{"compound": "bare copper(111)", "system": "reaction [C8H17O3P]H* + HfCl4 → [C8H17O3P]HfCl3* + HCl at a full inhibitor layer of octylphosphonic acid (bound by OctPO3H2 → PC8H18O3* + ½ H2; 5.4 per nm²), less one molecule per cell,, 1.48 nm² supercell, gas pressure 10 Pa", "method": "transition-state theory on r2SCAN+rVV10", "remark": "not checked against measurements; from a constrained structure, not a true saddle; the reference layer relaxed to a lower form; the top may be a constrained point on the way into the layer; with estimated vibrations", "Arrhenius activation energy referenced to the adsorbed state at 250 °C [eV]": 1.09, "log10 of the frequency factor for reaction of the adsorbed molecule in s⁻¹ at 250 °C": 12.1, "lg(k/s⁻¹) for the reaction starting from the adsorbed state, 250 °C": 1.5, "log10 of the fraction of impinging molecules that react at 250 °C": -12.7}
{"compound": "amorphous SiO2 film surface with an areal OH density of 4.1/nm²", "system": "reaction [C8H18O3P]* + Ru(tmm)(CO)3 → [C8H18O3P]Ru(tmm)(CO)2* + CO (Ru(tmm)(CO)3 = tricarbonyl(trimethylenemethane)ruthenium) at a full inhibitor layer of octylphosphonic acid (bound by OctPO3H2 + OH* → PC8H18O3* + H2O; 4.1 per nm²), 1.45 nm² supercell, gas pressure 10 Pa", "method": "transition-state theory on rev-vdW-DF2//r2SCAN+rVV10", "remark": "not checked against measurements; from a constrained structure, not a true saddle; one patch of a glass that a learned potential made; the slab has a lower form; with estimated vibrations", "Arrhenius activation energy referenced to the adsorbed state at 250 °C [eV]": 4.44, "lg(k/s⁻¹) for the reaction starting from the adsorbed state, 250 °C": -30.9, "log10 of the fraction of impinging molecules that react at 250 °C": -44.7}
{"compound": "amorphous Al2O3 film surface with an areal OH density of 7.2/nm²", "system": "reaction O-[C8H11O2Si]* + MoCl5 → O-MoCl4* + [C8H11O2Si]Cl at a full inhibitor layer of trimethoxy(phenyl)silane (bound by SiPh(OMe)3 + H* → SiC8H11O2* + CH4O; 1.8 per nm²), 1.11 nm² supercell, gas pressure 10 Pa", "method": "transition-state theory on optB88-vdW//r2SCAN+rVV10", "remark": "not checked against measurements; an unconfirmed saddle; one patch of a glass that a learned potential made; the slab has a lower form; with estimated vibrations", "Arrhenius activation energy referenced to the adsorbed state at 400 °C [eV]": 1.11, "lg(k/s⁻¹) for the reaction starting from the adsorbed state, 400 °C": 5.2, "log10 of the fraction of impinging molecules that react at 400 °C": -5.0}
{"compound": "a-HfO2 surface covered with fluorine at 6.7 atoms/nm²", "system": "reaction [C4H9S]* + MoO2Cl2 → Cl* + [C4H9S]MoO2Cl at a full inhibitor layer of butanethiol (bound by BuSH + F* → C4H9S* + HF; 4.2 per nm²), 1.19 nm² supercell, gas pressure 10 Pa", "method": "transition-state theory on optB88-vdW//r2SCAN+rVV10", "remark": "not checked against measurements; an unconfirmed saddle; one patch of a glass that a learned potential made; the slab has a lower form; with estimated vibrations", "Arrhenius activation energy referenced to the adsorbed state at 400 °C [eV]": 0.40, "lg(k/s⁻¹) for the reaction starting from the adsorbed state, 400 °C": 10.2, "log10 of the reverse rate constant in s⁻¹ at 400 °C": 11.3, "log10 of the fraction of impinging molecules that react at 400 °C": -2.3}
{"compound": "bare ruthenium(0001)", "system": "reaction C5H7N2* + H2 → IMe + H* at a full inhibitor layer of 1,3-dimethylimidazol-2-ylidene (bound by IMe → C5H7N2* + ½ H2; 3.8 per nm²), 1.57 nm² supercell, gas pressure 10 Pa", "method": "transition-state theory on rev-vdW-DF2//r2SCAN+rVV10", "remark": "r2SCAN+rVV10 missed its lab check on layers' densities and losses; a barrierless path may exist; the saddle may be that of another motion", "Arrhenius activation energy referenced to the adsorbed state at 250 °C [eV]": 0.51, "lg(k/s⁻¹) for the reaction starting from the adsorbed state, 250 °C": 5.2, "log10 of the reverse rate constant in s⁻¹ at 250 °C": 7.4, "log10 of the fraction of impinging molecules that react at 250 °C": -9.2}
{"compound": "OH-terminated wurtzite ZnO(0001) with a bridging hydroxyl density of 5.6 nm⁻²", "system": "reaction O-H* + Ru(EtCp)2 → O-Ru(EtCp)* + EtCpH (Ru(EtCp)2 = bis(ethylcyclopentadienyl)ruthenium) at a full inhibitor layer of (dimethylamino)trimethylsilane (bound by SiMe3(NMe2) + H* → SiC3H9* + C2H7N; 2.8 per nm²), 1.44 nm² supercell, gas pressure 10 Pa", "method": "transition-state theory on HSE06-D3(BJ)//r2SCAN+rVV10", "remark": "not checked against measurements; from a constrained structure, not a true saddle; the polar slab has an unscreened field; with estimated vibrations", "Arrhenius activation energy referenced to the adsorbed state at 250 °C [eV]": 4.99, "lg(k/s⁻¹) for the reaction starting from the adsorbed state, 250 °C": -35.1, "log10 of the fraction of impinging molecules that react at 250 °C": -49.2}
{"compound": "clean TiN(100)", "system": "reaction Ru(EtCp)(NC4H4) → Ru(EtCp)* + NC4H4* (Ru(EtCp)(NC4H4) = (ethylcyclopentadienyl)(pyrrolyl)ruthenium), 1.16 nm² supercell, gas pressure 10 Pa", "method": "transition-state theory on r2SCAN+rVV10", "remark": "this method missed its lab check on sticking probabilities; a higher saddle may lie on the way; a lower, reacted state exists; an approximate top, which may be no true saddle; with estimated vibrations", "Arrhenius activation energy referenced to the adsorbed state at 250 °C [eV]": 1.10, "log10 of the frequency factor for reaction of the adsorbed molecule in s⁻¹ at 250 °C": 13.2, "lg(k/s⁻¹) for the reaction starting from the adsorbed state, 250 °C": 2.6, "log10 of the reverse rate constant in s⁻¹ at 250 °C": -7.1, "log10 of the fraction of impinging molecules that react at 250 °C": -0.7}
{"compound": "bare W(110)", "system": "reaction WOCl4 → WOCl3* + Cl* at a full inhibitor layer of butanethiol (bound by BuSH → C4H9S* + ½ H2; 6.1 per nm²), 1.48 nm² cell, gas at 10 Pa", "method": "transition-state theory on optB88-vdW//r2SCAN+rVV10", "remark": "not checked against measurements; from a constrained structure, not a true saddle; the adsorbed precursor is ionized, so this holds only at about one per cell; the inhibitors move aside, over an unknown barrier; the top may be a constrained point on the way into the layer; the top of the way in, as none of the reaction's own was located; with estimated vibrations", "Arrhenius activation energy referenced to the adsorbed state at 400 °C [eV]": 4.10, "lg(k/s⁻¹) for the reaction starting from the adsorbed state, 400 °C": -18.5}
{"compound": "wurtzite CoO(0001) with 5.7 bridging OH per nm² (a model of cobalt's native oxide), carrying the product of RuCp2 → C10H9Ru* + H* (by C-H scission, and then H2O leaves to the gas, taking the surface's OH with it)", "system": "reaction Ru(C5H5)(C5H4)* + H2 → RuH(C5H4)* + CpH, 1.40 nm² supercell, gas pressure 10 Pa", "method": "transition-state theory on HSE06-D3(BJ)//r2SCAN+rVV10", "remark": "not checked against measurements; the precursor's own reaction is doubtful", "Arrhenius activation energy referenced to the adsorbed state at 250 °C [eV]": 1.96, "lg(k/s⁻¹) for the reaction starting from the adsorbed state, 250 °C": -7.7, "log10 of the reverse rate constant in s⁻¹ at 250 °C": 12.5, "Arrhenius activation energy of the gaseous product's desorption step, 250 °C [eV]": 1.04, "log10 of the desorption rate constant of the gaseous product in s⁻¹ at 250 °C": 7.8, "log10 of the fraction of impinging molecules that react at 250 °C": -25.1}
{"compound": "clean NiAl(110)", "system": "reaction Ru(EtCp)2 → C14H17Ru* + H* (by C-H scission; Ru(EtCp)2 = bis(ethylcyclopentadienyl)ruthenium) at a full inhibitor layer of aniline (bound by aniline → C6H6N* + ½ H2; 4.3 per nm²), less one molecule per cell,, 0.92 nm² supercell, gas pressure 10 Pa", "method": "transition-state theory on rev-vdW-DF2//r2SCAN+rVV10", "remark": "not checked against measurements; crowded by its periodic images; with estimated vibrations", "Arrhenius activation energy referenced to the adsorbed state at 250 °C [eV]": 1.85, "lg(k/s⁻¹) for the reaction starting from the adsorbed state, 250 °C": -3.8}
{"compound": "amorphous WO3 with 4.1 OH per nm² (a model of tungsten's native oxide)", "system": "reaction O-H* + Si(nPr)(OMe)3 → O-Si(nPr)(OMe)2* + MeOH (Si(nPr)(OMe)3 = trimethoxy(propyl)silane), 1.46 nm² cell, gas at 10 Pa", "method": "transition-state theory on optB88-vdW//r2SCAN+rVV10", "remark": "r2SCAN+rVV10 missed its lab check on sticking probabilities; a higher saddle may lie on the way; an approximate top, which may be no true saddle; one patch of a glass that a learned potential made; with estimated vibrations", "Arrhenius activation energy referenced to the adsorbed state at 250 °C [eV]": 0.78, "lg(k/s⁻¹) for the reaction starting from the adsorbed state, 250 °C": 3.7, "log10 of the reverse rate constant in s⁻¹ at 250 °C": -0.1, "log10 of the fraction of impinging molecules that react at 250 °C": -3.6}
{"compound": "Cu2O(100) model of the Cu native oxide, with 5.6 bridging OH sites per nm²", "system": "reaction butanal → butanal* (bound by its C and its O, with one of the surface's OH pulled off it and onto the C), 1.43 nm² supercell, gas pressure 10 Pa", "method": "transition-state theory on r2SCAN+rVV10", "remark": "this method missed its lab check on sticking probabilities", "Arrhenius activation energy referenced to the adsorbed state at 250 °C [eV]": 0.77, "log10 of the frequency factor for reaction of the adsorbed molecule in s⁻¹ at 250 °C": 11.7, "lg(k/s⁻¹) for the reaction starting from the adsorbed state, 250 °C": 4.4, "log10 of the reverse rate constant in s⁻¹ at 250 °C": 4.5, "log10 of the gross forward rate per site in s⁻¹ at 250 °C, not corrected for the reverse reaction": -1.9}